Within rev-vdW-DF2, Ir(acac)(CO)2 adsorbed on Ir(211) precovered with 1.6 acac per nm² (1.82 nm² cell, acac: acetylacetonate) (remark: the layer rearranges into a higher form than its reference, and a lower one may exist; the layer has a lower arrangement that the search missed; the search may have missed a lower arrangement of the layer) is found to have a minimum Ir(ads)-Ir(surf) bond distance of 2.64 Å, a shortest O-Ir distance (adsorbate O, surface Ir) of 2.12 Å, a shortest C-Ir distance (adsorbate C, surface Ir) of 1.95 Å, a longest C-C bond length in the adsorbate of 1.50 Å, a maximum C–O bond distance in the adsorbate of 1.28 Å and an intra-adsorbate Ir–O bond length of 2.15 Å.